First-principles data

orthorhombic RbCuBr3 [Pbcn] was studied in LDA (remark: not the ground state; doubtful: it includes the strain energy of another functional's geometry), where its ΔEf equals -1.18 eV per atom. orthorhombic In2GaP3 [Imm2] was studied in MACE-MPA-0+D3(BJ) (machine-learned potential), where its ΔEf equals -0.24 eV per atom. Within GGA-PBEsol, orthorhombic In3GaPAs3 [Pmm2] is found to have a ΔEf of -0.22 eV per atom. Within optB86b-vdW, tetragonal Sn3Si2Ge [I-4m2] (remark: doubtful: it includes the strain energy of another functional's geometry) is found to have a ΔEf of 0.14 eV per atom. Na6CdBr8 [Fm-3m] was studied in PBE+D3(BJ) (remark: doubtful: it includes the strain energy of another functional's geometry), where its ΔEf equals -1.64 eV per atom. Within r²SCAN, a sheet of Hf4Zr2Se7S5 (remark: doubtful: it includes the strain energy of another functional's geometry) is found to have a ΔEf of -1.65 eV per atom. Within r²SCAN, monoclinic Sb4Sn3Ge5 [P2] (remark: doubtful: it includes the strain energy of another functional's geometry) is found to have a ΔEf of 0.27 eV per atom. orthorhombic Ga3Al3P4Sb2 [Pmm2] was studied in PET-MAD-S 1.6 (machine-learned potential), where its ΔEf equals -0.45 eV per atom. Within PET-OMat-S (machine-learned potential), a nanosheet of rhombohedral AuGaS2 [R3m] (1L nanosheet) (remark: doubtful: it includes the strain energy of another functional's geometry) is found to have a ΔEf of -0.25 eV per atom. Within PBE+D3(BJ), a nanosheet of BiSbSeTe2 (remark: doubtful: it includes the strain energy of another functional's geometry) is found to have a ΔEf of -0.16 eV per atom. cubic InGa3Sb4 [P-43m] was studied in GGA-PBEsol (remark: doubtful: it includes the strain energy of another functional's geometry), where its ΔEf equals -0.09 eV per atom. SrHfZnCd3Sb4 [Pm] was studied in GGA-PBEsol, where its ΔEf equals -0.22 eV per atom.